Calculations on La on Hg's site in stannite Cu2HgGeS4 [I-42m] with HSE06 yield a (0/+1) level relative to the valence band maximum of 1.08 eV and a (0/+1) level's depth below the conduction band minimum of 0.00 eV. Calculations on interstitial H in BaBiBS4 [C2/m] with r2SCAN with HSE06 band edges yield a (−1/+1) level relative to the valence band maximum of 1.75 eV and a (−1/+1) level's depth below the conduction band minimum of 1.04 eV. Calculations on a Nd-for-Ti substitution in triclinic Ti2O(PO4)2 [P-1] (on the 2i (0.28, 0.77, 0.15) site) with HSE06 (remark: further charges may be stable; 4f levels left out) yield a (0/+1) level relative to the valence band maximum of 0.61 eV, a (0/+1) level's depth below the conduction band minimum of 4.18 eV, a (−1/0) level relative to the valence band maximum of 0.81 eV and a (−1/0) level's depth below the conduction band minimum of 3.99 eV. Calculations on a S-site vacancy in monoclinic Ag2In2Se3S [C2] with r2SCAN+rVV10 with HSE06 band edges yield a (0/+2) level relative to the valence band maximum of 0.20 eV and a (0/+2) level's depth below the conduction band minimum of 0.97 eV. With HSE06, we obtain for an Al-for-Ti substitution in ilmenite-type TiSnO3 [R-3] a (−1/0) level relative to the valence band maximum of 0.01 eV and a (−1/0) level's depth below the conduction band minimum of 1.88 eV. Calculations on an Al-for-Ge substitution in tetragonal Be2SnGeAs4 [I-4] with HSE06 yield a (−1/0) level relative to the valence band maximum of 0.03 eV and a (−1/0) level's depth below the conduction band minimum of 1.28 eV. With DD-RSH-CAM, we obtain for an Al-on-Ca antisite in monoclinic Ca11Al14O32 [C2] (4c (0.13, 0.36, 0.39)) (remark: further charges may be stable) a (0/+1) level relative to the valence band maximum of 6.15 eV, a (0/+1) level's depth below the conduction band minimum of 1.22 eV, a (−1/0) level relative to the valence band maximum of 6.74 eV and a (−1/0) level's depth below the conduction band minimum of 0.64 eV. Calculations on a Li-on-Ge antisite in tetragonal Li2SrGeS4 [I-42m] with HSE06 (remark: further charges may be stable) yield a (+1/+3) level relative to the valence band maximum of 0.55 eV, a (+1/+3) level's depth below the conduction band minimum of 2.69 eV, a (−1/+1) level relative to the valence band maximum of 1.22 eV, a (−1/+1) level's depth below the conduction band minimum of 2.02 eV, a (−3/−1) level relative to the valence band maximum of 2.34 eV and a (−3/−1) level's depth below the conduction band minimum of 0.91 eV. Calculations on a Te-on-Zn antisite in orthorhombic Zn5Te4S [Imm2] (Wyck. 2a, frac. coords. 0 0 0) with r2SCAN+rVV10 with HSE06 band edges yield a (0/+1) level relative to the valence band maximum of 0.17 eV, a (0/+1) level's depth below the conduction band minimum of 1.80 eV, a (−1/0) level relative to the valence band maximum of 1.28 eV, a (−1/0) level's depth below the conduction band minimum of 0.69 eV, a (−2/−1) level relative to the valence band maximum of 1.38 eV and a (−2/−1) level's depth below the conduction band minimum of 0.59 eV. With HSE06, we obtain for a Sn-on-Cd antisite in monoclinic CdSnSbP [Cc] a (+1/+2) level relative to the valence band maximum of 0.57 eV, a (+1/+2) level's depth below the conduction band minimum of 0.02 eV, a (0/+1) level relative to the valence band maximum of 0.59 eV and a (0/+1) level's depth below the conduction band minimum of 0.00 eV. With HSE06, we obtain for a Sb-site vacancy in tetragonal Zr2Pt2GaSb [I-42d] a (−3/−2) level relative to the valence band maximum of 1.30 eV and a (−3/−2) level's depth below the conduction band minimum of 0.11 eV. Calculations on a Ti-on-Ca antisite in orthorhombic CaTi2O5 [Pbam] with HSE06 (remark: further charges may be stable) yield a (+2/+3) level relative to the valence band maximum of 1.15 eV, a (+2/+3) level's depth below the conduction band minimum of 3.14 eV, a (+1/+2) level relative to the valence band maximum of 3.46 eV and a (+1/+2) level's depth below the conduction band minimum of 0.83 eV.